Calculated properties

Within DFT (r2SCAN), Ti4Sn2CO (P-3m1) is found to have an interband ε2 (3 eV) of 12 and an interband ε2 (5 eV) of 12. Within DFT (r2SCAN), Sr₂Zn₂Al (Immm, no. 71) is found to have a permittivity at 633 nm (ε1) of -9.4 and a permittivity at 633 nm (ε2) of 16. Ca₃SbAs (Cmce, no. 64) was studied in r2SCAN + spin-orbit coupling, where its r2SCAN gap with the coupling equals 0.10 eV. RbNa2BiF6 (R3) was studied in r2SCAN shifted to the HSE06 gap, where its refractive index at 589 nm (across c) equals 1.55 and its refractive index at 589 nm (along c) equals 1.52. CuS₂ (Pnnm, no. 58) was studied in DFT (r2SCAN), where its wavelength (dip in reflectance) equals 550 nm and its reflectance (dip in reflectance) equals 7 %. Within DFT (r2SCAN), Pt2PdAl (P4/mbm) is found to have an interband ε2 (3 eV) of 14 and an interband ε2 (5 eV) of 6.0. Rb₄Y₃NpS₈ (R3̄m, no. 166) was studied in r2SCAN+rVV10, where its site moments (Np) equals 3.62 μB. Within DFT (r2SCAN), SrCuGa₂ (Cmcm, no. 63) is found to have a volume of 20.9 Å³/atom. Within DFT (r2SCAN), Zn₂PdF₈ (C2/m, no. 12) is found to have a bulk modulus of 81 GPa. Within DFT (r2SCAN), HfZr₅N₅ (C2/m, no. 12) is found to have a mean Bader charge (Hf) of 2.17 e, a mean Bader charge (Zr) of 1.55 e and a mean Bader charge (N) of -1.99 e. Within DFT (r2SCAN), VMn3Co4 (I4/mmm) is found to have an electrons per atom (filled shells, V 3d) of 3.9, a band centre from the Fermi level (filled shells, V 3d) of -2.73 eV, an electrons per atom (filled shells, Mn 3d) of 5.8, a band centre from the Fermi level (filled shells, Mn 3d) of -2.32 eV, an electrons per atom (filled shells, Co 3d) of 7.8 and a band centre from the Fermi level (filled shells, Co 3d) of -2.27 eV. Within r2SCAN+rVV10, C₇H₇CoNO₆ (C2/c, no. 15) is found to have an electrons per atom (filled shells, C 2p) of 2.3, a band centre from the valence band top (filled shells, C 2p) of -6.30 eV, an electrons per atom (filled shells, O 2p) of 4.8 and a band centre from the valence band top (filled shells, O 2p) of -4.87 eV.